DFT results

Formula  Symmetry  Case  Method  Effective mass of electrons [m_e]
Mg2Cd4Se3Te3  P3m1  on the lattice of Mg2Zn4Se3Te3  GGA-PBEsol  0.11